DFT results

Y<sub>2</sub>Os<sub>2</sub>CGe<sub>2</sub> [C2/m, No. 12]
functional: r²SCAN
average distance from the Os site to the atoms in its nearest-neighbour shell: 1.882 Å